According to RPBE at r2SCAN's lattice, an O substitutional on N next to a C substitutional on N in wurtzite aluminum nitride in P6_3mc, #186 (charge 0, Cs symmetry) has a mean distance from C to 4 Al neighbours (for the defect's C) of 1.893 Å and a mean distance from O to 3 Al neighbours (for the defect's O) of 1.943 Å.